Simulation summary

crystal, case, theory, remark, "fragmentation energy, N → 4 + 2 atoms, both fragments adsorbed [eV]"
Mn_6/GaAs(110) (clean surface), "lowest-lying isomer found, unreacted with the support", r2SCAN+rVV10, "this method missed its lab check; includes a change of depth between the clusters; a larger cell may hold a lower, longer shape; rests on an intact structure that is metastable against reacting with the surface; its magnetic state differs between methods; the flat form isn't level", 0.44